First-principles data

We ran r2SCAN+SOC on Pt4Ge4TeS3 [R3, rhombohedral] and found that its direction-averaged hole mass m_h (harmonic mean) is 0.332 m_0 and its excess enthalpy over a mechanical mixture of P213 PtGeTe and P213 PtGeS is 53.26 meV atom⁻¹. When K2PoI6 [I4/m] is calculated with MVS, the direction-averaged hole mass m_h (harmonic mean) is 0.708 m_0. When Ga4BP5 [I-4m2, tetragonal] is calculated with DFT-PBEsol, the direction-averaged hole mass m_h (harmonic mean) is 0.228 m_0, the shear modulus (VRH average) is 60.53 GPa, the isotropic Young's modulus in the Voigt–Reuss–Hill (VRH) scheme is 150.1 GPa, the second-order elastic constant C11 is 182.1 GPa and the second-order elastic constant C12 is 35.86 GPa. We ran rev-vdW-DF2 on AgZn2I5 [P1, triclinic] (remark: doubtful) and found that its direction-averaged hole mass m_h (harmonic mean) is 2.390 m_0. When Na3AgF3Br [Pm-3m] is calculated with DFT-r2SCAN (remark: doubtful), the direction-averaged hole mass m_h (harmonic mean) is 1.545 m_0. When KVBr5Cl [Imm2, orthorhombic] is calculated with DFT-r2SCAN (remark: doubtful), the direction-averaged hole mass m_h (harmonic mean) is 1.432 m_0. When SrCaTe6 [P-4, tetragonal] is calculated with AM05, the direction-averaged hole mass m_h (harmonic mean) is 0.266 m_0. We ran rSCAN on Mg2Hg4Se3S3 [P1, triclinic] and found that its direction-averaged hole mass m_h (harmonic mean) is 0.217 m_0. We ran DFT-PBEsol on CsK4ClI4 [Immm] and found that its direction-averaged hole mass m_h (harmonic mean) is 1.055 m_0, its shear modulus (VRH average) is 6.10 GPa, its isotropic Young's modulus in the Voigt–Reuss–Hill (VRH) scheme is 15.63 GPa, its highest phonon frequency at q = 0 for the cell used in the calculation is 124.1 1/cm, its excess enthalpy over a mechanical mixture of Immm Cs5ClI4 and Immm K5ClI4 is 7.446 meV atom⁻¹ and its isotropic Poisson ratio (VRH) is 0.282. When Cd2GeSiN4 [I-4, tetragonal] is calculated with DFT-r2SCAN, the direction-averaged hole mass m_h (harmonic mean) is 1.092 m_0. When NaCu2PSe3S [Cm, monoclinic] is calculated with PBEsol+U, the direction-averaged hole mass m_h (harmonic mean) is 0.728 m_0. We ran DFT-r2SCAN on Ba2Al3GaTe8 [P-42m, tetragonal] and found that its direction-averaged hole mass m_h (harmonic mean) is 0.671 m_0, its highest phonon frequency at q = 0 for the cell used in the calculation is 356.4 1/cm and its excess enthalpy over a mechanical mixture of P4/nbm BaAl2Te4 and P4/nbm BaGa2Te4 is 0.198 meV atom⁻¹.